| crystal | symmetry | case | functional | remark | result |
|---|---|---|---|---|---|
| Lu3AlO6 | Cmc2_1 | O-site vacancy, site 8b at 0.16 0.02 0.27 | r2SCAN with HSE06 band edges | further charges may be stable | unpaired electrons (charge +2) 0.00; unpaired electrons (charge +1) 1; unpaired electrons (charge 0) 0.00 |
| GeSi2As3 | C2/m | As-site vacancy, site 4i at 0.34 0 0.95 | r2SCAN+rVV10 with HSE06 band edges | further charges may be stable | unpaired electrons (charge 0) 1; unpaired electrons (charge -1) 0.00; unpaired electrons (charge -2) 1 |
| benitoite-type KMgP3O9 | - | K-on-Mg antisite defect | r2SCAN with HSE06 band edges | further charges may be stable | unpaired electrons (charge 0) 1; unpaired electrons (charge -1) 0.00 |
| La3BeAlS7 | P6_3 | substitutional Zr on the La site | r2SCAN with HSE06 band edges | - | unpaired electrons (charge +1) 0.00; unpaired electrons (charge 0) 1; unpaired electrons (charge -1) 2 |
| BiIrS | P213 | N on S's site | r2SCAN with HSE06 band edges | - | unpaired electrons (charge +1) 0.00; unpaired electrons (charge 0) 1; unpaired electrons (charge -1) 0.00 |
| chalcopyrite AgAlTe2 | - | Te interstitial | r2SCAN+rVV10 with HSE06 band edges | further charges may be stable | unpaired electrons (charge +2) 0.00; unpaired electrons (charge +1) 1; unpaired electrons (charge 0) 0.00; unpaired electrons (charge -2) 0.00 |
| CaGe4O9 | C2 | substitutional Cr on the Ge site, site 4c at 0.22 0.29 0.32 | r2SCAN with HSE06 band edges | - | unpaired electrons (charge +2) 0.00; unpaired electrons (charge +1) 1; unpaired electrons (charge 0) 2; unpaired electrons (charge -1) 3 |
| GaAl2P3 | Cc | substitutional O on the P site, site 4a at 0.38 0.25 0.63 | r2SCAN with HSE06 band edges | - | unpaired electrons (charge +1) 0.00; unpaired electrons (charge 0) 1; unpaired electrons (charge -1) 0.00 |
| double perovskite Ba2ScSbO6 | - | substitutional Zr on the Sc site | r2SCAN with HSE06 band edges | - | unpaired electrons (charge +1) 0.00; unpaired electrons (charge 0) 1 |
| Ca2Zr3O8 | C2/m | Ca-site vacancy | r2SCAN with HSE06 band edges | further charges may be stable | unpaired electrons (charge +3) 1; unpaired electrons (charge -1) 1; unpaired electrons (charge -2) 0.00 |
| Tm4O4(BO3)Cl | P2_1/c | Cl-on-O antisite defect, site 4e at 0.18 0.12 0.28 | r2SCAN with HSE06 band edges | - | unpaired electrons (charge +1) 0.00; unpaired electrons (charge 0) 1; unpaired electrons (charge -1) 0.00 |
| Ca3BN3 | P4/mmm | N-on-B antisite defect | r2SCAN with HSE06 band edges | further charges may be stable | unpaired electrons (charge 0) 0.00; unpaired electrons (charge -1) 1 |